1. W on Ga's site with added F near the interface of amorphous Al2O3 on amorphous InGaZnO4, 0.5 Å into the amorphous InGaZnO4 from interface 1: HSE (remark: one site in one model; one charge is only metastable; the glass itself may hold the carrier; includes a wider rearrangement of the stack; this method missed its lab check) trap energy ET − EV for the +2/+1 transition, with respect to the a-InGaZnO4 valence band 3.21 eV